First-principles data

atomic O adsorbed on Ni/Si-terminated NiSi(111) precovered with 10.4 O per nm², 1.16 nm² cell | rev-vdW-DF2 (remark: the surface itself rearranges; the layer rearranges into a lower form than its reference; the layer has a lower arrangement that the search missed; the search may have missed a lower arrangement of the layer; may include a further rebuilding of the surface) | shortest adsorbate-to-substrate O–Si bond distance 1.62 Å
Al-doped polar orthorhombic ZrO2 (Pca2₁) with Al on 6.25% of cation sites and charge-compensating vacancies on 1.56% of O sites, clamped to the polar phase's (001) plane at -2% biaxial strain, in its own lowest orientation, one quasi-random Zr30Al2O63 cell | r2SCAN (remark: not checked against measurements) | total energy difference with respect to the Pca2_1 ferroelectric film -16.1 meV per formula unit
antipolar orthorhombic (Pbca) ZrO2, clamped to the polar phase's (111) plane at -1% biaxial strain, in its own lowest orientation | r2SCAN+rVV10 (remark: not checked against measurements) | total energy difference with respect to the Pca2_1 ferroelectric film -17.1 meV per formula unit
amorphous Al2O3 with 7.2 OH per nm², reaction O-H* + MoO2Cl2 → O-MoO2Cl* + HCl at a full inhibitor layer of butyl(dimethylamino)dimethylsilane (bound by SiMe2(nBu)(NMe2) + H* → SiC6H15* + C2H7N; 2.7 per nm²), less one molecule per cell,, 1.11 nm² cell | r2SCAN+rVV10 (remark: one patch of a glass that a learned potential made; the reference layer relaxed to a lower form; the slab has a lower form) | partial charge of the reacting O atom at the transition state from Bader analysis -1.33 e | partial charge of the reacting H atom at the transition state from Bader analysis 0.50 e | partial charge of the reacting Mo atom at the transition state from Bader analysis 2.59 e | partial charge of the reacting Cl atom at the transition state from Bader analysis -0.56 e